First-principles data

compound & system & method & remark & initial-state contribution to the O 1s binding energy shift from the average over O atoms in the defect-free film [eV] & initial-state oxygen 1s core-electron binding energy minus that of the same atom without the defect [eV] \\
\hline
non-crystalline InGaZnO$_{4}$ formed by cooling at 270 kelvin per picosecond & O atom (bonded to 1 In, 2 Ga and 1 Zn; 3.51 Å from the defect) at interstitial H (charge +1; as a hydroxyl; nearest metals Zn at 2.4 Å, Zn at 2.5 Å, Zn at 2.6 Å, Ga at 2.6 Å and In at 2.6 Å) & r²SCAN & not checked against measurements; a learned potential made the glass; without the cell's charged background, about 0.2 eV higher per unit of positive charge; with the core hole its sign may differ & 0.43 & 0.10 \\